With MGGAC, we obtain for CsNaTlBi (#160) an electron effective mass m* of 0.32 mₑ.
Calculations on Cs2YScSe4 (P-3m1) with DFT-LDA yield an orientationally averaged effective hole mass (harmonic average) of 0.506 mₑ.
With HSE06 hybrid DFT, we obtain for Zr2IrNi3Si4 (P-4m2) a density of states N(E) averaged over approximately EF ± 0.2 eV of 0.212 states/eV per atom.
With HSEsol+SOC, we obtain for TlSe-type In0.5Ga0.5Se (#140) a calculated band gap Eg of 0.0 eV.